Simulation summary

At the r²SCAN level, an O atom (bonded to 3 In and 1 Zn; 3.66 Å from the defect) at interstitial H (charge -1; as a hydroxyl; nearest metals Ga at 2.4 Å, In at 2.6 Å, In at 2.8 Å, Ga at 2.8 Å and In at 2.8 Å) in low-density a-InGaZnO4 (ρ = 5.53 g/cm³) (remark: such values missed their lab check; a learned potential made the glass; the structure isn't a minimum in HSE06; metals trap two of the electrons, and in HSE06 such forms are almost never as stable as charge +1; includes a lasting rearrangement of the glass) shows an oxygen-17 quadrupolar coupling C_Q of 0.63 MHz and an asymmetry ηQ of the quadrupole coupling tensor of 0.32.